Task: estimate the PBE result for the (010) face of ordered Mg0.75Cd0.25O (space group #12) (7.7 Å film).
Answer: surface formation energy 1.72 J/m2

Task: estimate the PBE result for the (11-20) face of ordered CdS0.8Se0.2 (space group #160) (4.2 Å film).
Answer: surface formation energy 0.26 J/m2

Task: estimate the r2SCAN result for the (100) face of Pb2SnSeTe2 (space group #44) (6.7 Å film).
Answer: surface formation energy 0.48 J/m2

Q: What does r2SCAN give for the (11-20) face of AlBAs2 (space group #160) (9.3 Å film) (remark: doubtful: it includes the strain energy of another functional's geometry)?
A: The surface formation energy is 0.67 J/m2.